Calculated properties

Compound  Space group  Theory  Energy of mixing from Co2FeSi and Co2FeGe in the Fm-3m structure [meV/atom]
Co8Fe4SiGe3  Pm-3m  DFT (PBEsol)  1.240